[DFT-r2SCAN] ordered ZnSe0.5Te0.5 (P2): directionally averaged hole effective mass (harmonic mean) = 0.228 m₀
[DFT-PBEsol] Ga5AlN6 (P31m): directionally averaged hole effective mass (harmonic mean) = 0.471 m₀
[GLLB-SC] Ba2ZrTiO6 (P4/mmm), +1% uniaxial strain along [001] (remark: doubtful): directionally averaged hole effective mass (harmonic mean) = 1.742 m₀
[DFT (LDA)] Cs3TaO8 (I-42m) (remark: doubtful): directionally averaged hole effective mass (harmonic mean) = 4.489 m₀